Calculated properties

crystal & symmetry & case & method & share of the heat-carrying phonons' scattering that is by four-phonon collisions at 400 K by the Boltzmann equation in r2SCAN+U [%] & free path beyond which half of the heat is carried at 400 K by the Boltzmann equation in r2SCAN+U [nm] \\
\hline
V$_3$Cu$_2$AgSr$_2$O$_{12}$ & I4$_1$/a, no. 88 & temperature: 400 & r2SCAN+U & 20.2 & 2.4 \\